Calculated properties

rhombohedral Ti3Ru4Si (titanium ruthenium silicide) (space group R-3m) by r²SCAN -> density 8.63 g/cm3, E_compound − E_competing phases 13 meV/atom, cohesive energy (E_coh) 6.37 eV per atom, density of states at the Fermi level 0.05 per eV per atom